Calculated properties

PBEsol gives HfZr$_4$TiSn$_2$ [C2/m] a density of states N(E) averaged over approximately E$_F$ ± 0.4 eV of 1.229 states/eV per atom, a modulus of rigidity (Hill average) of 33.70 GPa, an isotropic Young's modulus in the Voigt–Reuss–Hill (VRH) scheme of 91.87 GPa, a maximum zone-centre vibrational frequency of the computational cell of 210.3 cm-1, an excess enthalpy over a mechanical mixture of I4/mmm Zr$_5$TiSn$_2$ and I4/mmm Hf$_5$TiSn$_2$ of 2.165 meV per atom and a Poisson's ratio ν$_H$ in the Hill approximation of 0.363.
LDA gives Al$_8$CuIr$_3$ [P422] a density of states N(E) averaged over approximately E$_F$ ± 0.4 eV of 0.427 states/eV per atom, a modulus of rigidity (Hill average) of 44.37 GPa, an isotropic Young's modulus in the Voigt–Reuss–Hill (VRH) scheme of 119.7 GPa, a maximum zone-centre vibrational frequency of the computational cell of 388.9 cm-1 and a Poisson's ratio ν$_H$ in the Hill approximation of 0.349.
PBEsol predicts that Mg$_4$NbS$_3$O$_2$ [Cm] has a density of states N(E) averaged over approximately E$_F$ ± 0.4 eV of 0.423 states/eV per atom and a maximum zone-centre vibrational frequency of the computational cell of 452.8 cm-1.
PBEsol gives In$_2$Ga$_3$P$_3$TeSe$_2$ [Pmm2] a density of states N(E) averaged over approximately E$_F$ ± 0.4 eV of 0.095 states/eV per atom, a maximum zone-centre vibrational frequency of the computational cell of 368.0 cm-1 and an excess enthalpy over a mechanical mixture of Pmm2 In$_2$Ga$_3$P$_3$Se$_3$ and Pmm2 In$_2$Ga$_3$P$_3$Te$_3$ of -6.203 meV per atom.
rMS-RPBEl predicts that MoSnPt$_2$Se$_8$ [P2/m] has a density of states N(E) averaged over approximately E$_F$ ± 0.4 eV of 0.344 states/eV per atom.
mBEEF predicts that Al$_4$N$_2$AsSb [Pmm2] has a density of states N(E) averaged over approximately E$_F$ ± 0.4 eV of 0.153 states/eV per atom.
HSE12s+SOC predicts that Sc$_4$Mo$_4$Sn$_3$Ge [I4mm] has a density of states N(E) averaged over approximately E$_F$ ± 0.4 eV of 0.600 states/eV per atom.
vdW-DF gives PbCl$_3$ [Fm$\bar{3}$m] a density of states N(E) averaged over approximately E$_F$ ± 0.4 eV of 1.652 states/eV per atom.